{"compound": "Pb8 S1 Se6 Sn2 Te3", "space_group": "Pm, no. 6", "method": "SOGGA", "excess enthalpy over a mechanical mixture of R3m Pb4SnSe3Te2 and R3m Pb4SnSe3S2 [meV atom⁻¹]": 6.472}
{"compound": "Cd4 Hg1 S1 Se4", "space_group": "Imm2, no. 44", "method": "hybrid DFT (HSE06)", "computed smallest valence-to-conduction band gap at the same k-point [eV]": 1.184}